NbWSe4 (P2/m) | rVV10 | lowest zone-centre optic mode frequency (negative when imaginary) -35.68 cm⁻¹
BaB2HfO6 (R-3c) | DFT-PBEsol | Debye temperature from elastic constants 359.2 K
TlInS (Cmcm), -1.6% biaxial strain in the (001) plane | PET-OMAD-S (machine-learned potential) (remark: without LO-TO splitting) | top zone-centre optical mode 220 cm⁻¹
CsRb₅Au₂Br₄ (C2/m), -1% biaxial strain in the (001) plane | r²SCAN+D4 | energy relative to the unstrained structure 0.397 meV/atom | average in-plane stress (tensile positive) -0.151 GPa
Rb₃AuI₂ (I4/mmm) | PET-MAD-S 1.6 (machine-learned potential) | single-crystal elastic constant C44 2.89 GPa | ν_VRH 0.264 | polycrystalline P-wave velocity 2.080 km/s | transverse acoustic velocity vT in polycrystalline form 1.179 km/s | Debye temperature from elastic constants 107.5 K
VMo (Cmm2), on the lattice of NbMo | DFT (r2SCAN) | dimensionless electron–phonon coupling λel-ph 0.643 | electronic mean free path ℓ at 300 K 4.262 nm
ordered Sc₀.₇₅Ga₀.₂₅N (I4/mmm), at 2.5 GPa | DFT-PBEsol | mean atomic volume 11 Å^3/atom
Ga₂Al₅As₇ (R3m) | DFT-PBEsol (remark: without LO-TO splitting) | top zone-centre optical mode 383 cm⁻¹
Hf₃TiCN₃ (Immm) | PET-MAD-S 1.6 (machine-learned potential) (remark: without LO-TO splitting) | top zone-centre optical mode 638 cm⁻¹
TlAu₂Sb (R-3m) | DFT (r2SCAN) | average DOS within approximately ±0.2 eV of the Fermi level 0.455 states/eV per atom | average Fermi velocity 9.799 10⁵ m/s
HfFe₅ (F-43m), +3.6% uniaxial strain along [110] | hybrid DFT (HSE06) | computed band gap 0.0 eV
YCo₂BSi (I4mm), on the lattice of ScCo2BSi | DFT (r2SCAN) | phonon-limited basal-plane resistivity at 300 K 12.52 μΩ cm | phonon contribution to the c-axis resistivity at 300 K 5.455 μΩ cm | dimensionless electron–phonon coupling λel-ph 0.211 | electronic mean free path ℓ at 300 K 13.88 nm